Calculated properties

crystal  system  theory  remark  result
amorphous gallium zinc oxide with an atomic Ga:Zn ratio of 1:2  O atom (bonded to 2 Ga and 2 Zn; 3.69 Å from the defect) at an O vacancy holding one H (charge -1; as H on metal; the missing O was bonded to 1 Ga and 2 Zn; nearest metals Zn at 1.4 Å, Ga at 1.6 Å, Zn at 2.3 Å, Zn at 3.2 Å and Zn at 3.3 Å)  r²SCAN  such values missed their lab check; a learned potential made the glass; metals trap two of the electrons, and in HSE06 such forms are almost never as stable as charge +1  quadrupole coupling C_Q of ¹⁷O 2.21 MHz; field-gradient asymmetry η 0.81
amorphous indium zinc oxide with an atomic In:Zn ratio of 1:2  O atom (bonded to 2 In and 2 Zn; 3.89 Å from the defect) at an O vacancy holding one H (charge +1; as H on metal; the missing O was bonded to 1 In and 3 Zn; nearest metals Zn at 1.7 Å, In at 1.9 Å, Zn at 2.2 Å, Zn at 2.7 Å and In at 3.3 Å)  LAK on r²SCAN geometries  such values missed their lab check; a learned potential made the glass  quadrupole coupling C_Q of ¹⁷O -3.13 MHz
amorphous gallium zinc oxide with an atomic Ga:Zn ratio of 2:1  O atom (bonded to 3 Ga; 2.45 Å from the defect) at an O vacancy holding one H (charge -1; as H on metal; the missing O was bonded to 2 Ga and 2 Zn; nearest metals Ga at 1.6 Å, Ga at 2.1 Å, Zn at 2.4 Å, Zn at 3.3 Å and Zn at 3.4 Å)  HSE06 on r²SCAN geometries  such values missed their lab check; a learned potential made the glass; metals trap two of the electrons; includes a lasting rearrangement of the glass  quadrupole coupling C_Q of ¹⁷O 5.28 MHz
Ga2O3 (amorphous)  O atom (bonded to 3 Ga; 2.78 Å from the defect) at an O vacancy (charge +2; the missing O was bonded to 3 Ga; nearest metals Ga at 1.6 Å, Ga at 2.5 Å, Ga at 2.7 Å, Ga at 3.2 Å and Ga at 3.3 Å)  r²SCAN  such values missed their lab check; a learned potential made the glass  quadrupole coupling C_Q of ¹⁷O 5.78 MHz; field-gradient asymmetry η 0.76